{"compound": "YDyRb₂S₄", "space_group": "P2/m", "method": "r2SCAN+rVV10", "remark": "4f levels left out", "calculated VBM–CBM gap [eV]": 2.6}